Calculated properties

A nearest-neighbor S_P–V_Ga pair in zinc-blende GaP (0 charge state, spin-1, near-C_3v symmetry) was studied in r²SCAN on HSE06 geometries, where its total spin-up minus spin-down population of the Ga atoms equals 0.15 electrons, its total spin-up minus spin-down population of the P atoms equals 1.84 electrons and its total spin-up minus spin-down population of the S atoms equals 0.01 electrons.

A nearest-neighbor Li_Ga–Zn_Ga pair in β-Ga2O3 [C2/m] (q = 0, S = 1/2, 4-fold and 4-fold coordinated Ga sites with mean O–Ga distances of 1.84 and 1.84 Å, approximate C1 symmetry) was studied in DD-PBE0 on HSE06 geometries, where its total spin-up minus spin-down population of the Ga atoms equals -0.02 electrons, its total spin-up minus spin-down population of the Li atoms equals 0.00 electrons, its total spin-up minus spin-down population of the O atoms equals 1.02 electrons and its total spin-up minus spin-down population of the Zn atoms equals 0.00 electrons.

Within DFT-HSE06, Li on Ga's site next to Mn on Ga's site in wurtzite GaN [P63mc] (charge 0, spin 1, about Cs symmetry) is found to have a total spin-up minus spin-down population of the Ga atoms of 0.09 electrons, a total spin-up minus spin-down population of the Li atoms of 0.00 electrons, a total spin-up minus spin-down population of the Mn atoms of 2.19 electrons and a total spin-up minus spin-down population of the N atoms of -0.29 electrons.

Within DD-PBE0 on HSE06 geometries, Ga on Zr's site next to Ti on Zr's site in monoclinic ZrO2 [P21/c] (charge 0, spin 1/2, about C1 symmetry) (remark: a lower, rearranged state exists) is found to have a total spin-up minus spin-down population of the Ga atoms of 0.00 electrons, a total spin-up minus spin-down population of the O atoms of 1.05 electrons, a total spin-up minus spin-down population of the Ti atoms of -0.04 electrons and a total spin-up minus spin-down population of the Zr atoms of -0.01 electrons.

The point defect N_i in InGaZnO4 [P2/m] (Ga/Zn row ordering, q = 0, S = 1/2, near-Cs symmetry) was studied in DFT-HSE06, where its total spin-up minus spin-down population of the Ga atoms equals 0.00 electrons, its total spin-up minus spin-down population of the In atoms equals 0.01 electrons, its total spin-up minus spin-down population of the N atoms equals 0.75 electrons, its total spin-up minus spin-down population of the O atoms equals 0.23 electrons and its total spin-up minus spin-down population of the Zn atoms equals 0.00 electrons.

A nearest-neighbor Ga_Mg–V_Mg pair in rock-salt MgO (+1 charge state, total spin 1, close to C2v) was studied in DFT-HSE06, where its total spin-up minus spin-down population of the Ga atoms equals 0.00 electrons, its total spin-up minus spin-down population of the Mg atoms equals -0.03 electrons and its total spin-up minus spin-down population of the O atoms equals 2.03 electrons.

Within r²SCAN on HSE06 geometries, a nearest-neighbor Ga_Hf–Ga_Hf pair in HfZrO4 [Pc] (polar orthorhombic phase, alternating Hf/Zr (001) layers, charge state -1, S = 1/2, approximately C1 symmetry) (remark: this charge is never the stable one) is found to have a total spin-up minus spin-down population of the Ga atoms of -0.01 electrons, a total spin-up minus spin-down population of the Hf atoms of 0.00 electrons, a total spin-up minus spin-down population of the O atoms of 1.02 electrons and a total spin-up minus spin-down population of the Zr atoms of -0.01 electrons.

Within r²SCAN on HSE06 geometries, a nearest-neighbor Ga_Si–Ge_Si pair in alpha-quartz SiO2 (0 charge state, S = 1/2, symmetry close to C1) (remark: HSE06, which gave the structure, may spread the hole too far) is found to have a total spin-up minus spin-down population of the Ga atoms of -0.01 electrons, a total spin-up minus spin-down population of the Ge atoms of -0.01 electrons, a total spin-up minus spin-down population of the O atoms of 1.02 electrons and a total spin-up minus spin-down population of the Si atoms of 0.00 electrons.